Computed values

tetragonal Ga3ZnLa in I-4m2; r2SCAN; volume: 19.8 Å³ per atom